First-principles data

nitrided SiO2 on Si(110), Si atom (bonded to 4 O at 1.61 to 1.63 Å; 1.4 Å into the amorphous SiO2 from the interface) in a stack
functional: HSE06
remark: one small model of the interface
Si IAO charge (ground state): 1.80 e